Computed values

MgK2SiTeSe3 (Cm)
functional: DFT-PBEsol
volume per atom: 27 Å3/atom

TaW2 (Fd-3m)
functional: PET-OMat-S (machine-learned potential)
VRH shear modulus G: 87.11 GPa
E_Hill: 233.6 GPa
c11: 329.5 GPa
c12: 201.5 GPa
c44: 107.1 GPa
Voigt-Reuss-Hill Poisson ratio ν_VRH: 0.341

NaAu3TiTe4 (P-43m)
functional: PBEsol+DMFT
long-time d-shell moment in the paramagnet (maximum over sites): 0.000 Bohr magnetons
largest instantaneous d-shell moment m_inst: 1.601 Bohr magnetons

CsRbOsO4 (I-4), I-4 ordering, 78% unlike pairs
functional: DFT-PBEsol
volume per atom: 26 Å3/atom

cubic perovskite TlNiF3 (Pm-3m), +2% equibiaxial strain in (110)
functional: MACE-MPA-0 (machine-learned potential)
volume per atom: 15 Å3/atom

TiTa4Fe5 (P4/mmm), -1.2% biaxial strain in the (001) plane
functional: DFT-PBEsol
highest spin magnetic moment among all atomic sites: 1.062 Bohr magnetons
mean in-plane stress σ∥ (positive = tensile): -4.057 GPa

Cs5CoSeO2 (P4/mmm)
functional: PBEsol+SOC
total magnetic moment per atom: 0.2 Bohr magnetons per atom

Sr5CaO6 (C2/m), -2% equibiaxial strain in (010)
functional: MACE-MPA-0 (machine-learned potential)
volume per atom: 17 Å3/atom